* individual Cr atom on a free-standing 1H-WSe<sub>2</sub> membrane with a hole of one W atom and the six Se atoms bonded to it: r2SCAN+rVV10 (remark: not checked against measurements; the empty opening is metastable; the atom falls into the opening, which then holds it; leaving the opening costs more) out-of-plane migration barrier through the layer from the landing site 0.00 eV
* single Cd adatom on freestanding graphene with a trivacancy (V3): r2SCAN+rVV10 (remark: not checked against measurements; a trap on the path costs more to leave; leaving the opening costs more) out-of-plane migration barrier through the layer from the landing site 0.09 eV
* one Ir atom on free-standing graphene with a single C vacancy under 4% biaxial tensile strain: RPBE on r2SCAN+rVV10 geometries (remark: not checked against measurements; leaving the opening costs more) out-of-plane migration barrier through the layer from the landing site 1.89 eV
* one Rh atom on a free-standing 1H-MoSe<sub>2</sub> sheet with an O impurity on one Se site of the upper surface: HSE06+rVV10 on r2SCAN+rVV10 geometries (remark: not checked against measurements) out-of-plane diffusion barrier across the sheet from the top side, from the landing site 1.62 eV, energy barrier for penetration through the sheet from below, measured from the landing site 1.75 eV
* single Nb atom on freestanding pristine monolayer 1T-ZrS<sub>2</sub>: RPBE on r2SCAN+rVV10 geometries (remark: not checked against measurements) out-of-plane migration barrier through the layer from the landing site 2.21 eV
* single Cu atom on freestanding pristine monolayer 1T-PtS<sub>2</sub>: RPBE on r2SCAN+rVV10 geometries (remark: not checked against measurements) out-of-plane migration barrier through the layer from the landing site 2.39 eV
* one Si atom on free-standing monolayer h-BN with a single N vacancy, the relaxed defect's two sides differ, and one is called the upper: HSE06-D3(BJ) on r2SCAN+rVV10 geometries (remark: r2SCAN+rVV10 missed the one such barrier measured; only between two bound sites, not for getting free; leaving the opening costs more; partly strain, at r2SCAN+rVV10's lattice constant) barrier to pass through the sheet from where it lands (from above) 2.66 eV, barrier to pass through the sheet from where it lands (from below) 2.66 eV
* one Sc atom on a free-standing pristine MoSe<sub>2</sub> monolayer with the trigonal prismatic 1H structure: r2SCAN+rVV10 (remark: not checked against measurements; a trap on the path costs more to leave; assumes that the spin changes freely) out-of-plane migration barrier through the layer from the landing site 1.16 eV
* free-standing defect-free h-BN monolayer with one Pt adatom, at 6% biaxial tensile strain: r2SCAN+rVV10 (remark: not checked against measurements) out-of-plane migration barrier through the layer from the landing site 3.54 eV
* one Cs atom on free-standing monolayer 1H-WS2 with two S vacancies, one in each face and as close as they can be: rev-vdW-DF2 on r2SCAN+rVV10 geometries (remark: not checked against measurements) out-of-plane migration barrier through the layer from the landing site 10.42 eV
* individual Re atom on a free-standing 1H-MoS<sub>2</sub> membrane with a hole of one Mo atom and the six S atoms bonded to it: HSE06+rVV10 on r2SCAN+rVV10 geometries (remark: not checked against measurements; the empty opening is metastable; a trap on the path costs more to leave; leaving the opening costs more) out-of-plane migration barrier through the layer from the landing site 0.49 eV
* single In atom on freestanding 1H-MoS<sub>2</sub> monolayer with two adjacent S vacancies in the top S layer: rev-vdW-DF2 on r2SCAN+rVV10 geometries (remark: not checked against measurements) out-of-plane diffusion barrier across the sheet from the top side, from the landing site 4.95 eV, energy barrier for penetration through the sheet from below, measured from the landing site 4.63 eV
* one Ca atom on a free-standing trigonal-prismatic (1H) MoS<sub>2</sub> monolayer lacking one S atom in the upper face and the S atom directly beneath it: r2SCAN+rVV10 (remark: not checked against measurements) out-of-plane migration barrier through the layer from the landing site 6.03 eV
* h-BN monolayer, free-standing, with a 21.8° tilt grain boundary of 5- and 7-membered rings with like-atom B-B bonds, and one Cs atom: r2SCAN+rVV10 (remark: not checked against measurements) out-of-plane diffusion barrier across the sheet from the top side, from the landing site 9.72 eV, energy barrier for penetration through the sheet from below, measured from the landing site 9.88 eV
* isolated Mo atom on suspended single-layer h-BN containing a V_B, strained 4% biaxially in tension: HSE06+rVV10 on r2SCAN+rVV10 geometries (remark: not checked against measurements; leaving the opening costs more) out-of-plane migration barrier through the layer from the landing site 0.95 eV
* isolated Ni atom on suspended graphene with a 555-777 reconstructed double vacancy: HSE06+rVV10 on r2SCAN+rVV10 geometries (remark: not checked against measurements) out-of-plane migration barrier through the layer from the landing site 2.89 eV